Simulation summary

Formula	Symmetry	Case	Theory	Mean B–N distance (defect B to 3 N neighbours) [Å]
wurtzite AlN	P63mc	B on Al's site next to Sc on Al's site, charge 0, C1 symmetry	HSE06 at r2SCAN's lattice	1.648